First-principles data

Q: What does r2SCAN+rVV10 give for the Cd2Zn2Te3Se (11-1) surface (No. 5) (ZnTe termination above CdTe and, on the other side, Se termination above CdZn)?
A: The average surface energy is 0.42 J m⁻² and the tensile surface stress averaged over both faces and all in-plane directions is 0.3 N/m.

Q: What does r2SCAN give for the (111) surface of VAl10 (Fd-3m) (ending in 3 Al over VAl3)?
A: The WF is 4.42 eV.

Q: What does r2SCAN give for the (010) surface of NdNbO4 (C2/c) (ending in 2 O over Nd) (remark: 4f levels left out)?
A: The computed band gap at the surface is 4.23 eV.

Task: estimate the r2SCAN result for the (012) surface of Ni3PdSi4 (P21/m) (ending in 4 Si over Ni3Pd).
Answer: γ_surf 1.54 J m⁻²

Q: What does r2SCAN+rVV10 give for the KSb2Se4 (001) surface (No. 2) (Sb termination above Se)?
A: The computed band gap at the surface is 1.24 eV.

Q: What does PBE0 give for a vacancy–Li defect pair (v_{Be}–Li_{Be}) in bromellite (beryllium oxide) (remark: Li_Be–v_Be(+1) can rearrange into a lower defect; Li_Be–v_Be can rearrange into a lower defect)?
A: The (0/+) CTL above the VBM is 0.77 eV.

Task: estimate the HSE06 result for a Cd–Ca defect pair (Cd_{Ga}–Ca_{Ga}) in GaN (gallium nitride).
Answer: magnetic moment (q = -1) 1 μB and magnetic moment (q = -2) 0 μB

Q: What does r2SCAN+rVV10 give for bismuth chromium sulfide (BiCrS2) (No. 11)?
A: The DOS at EF with SOC is 0.15 per eV per atom.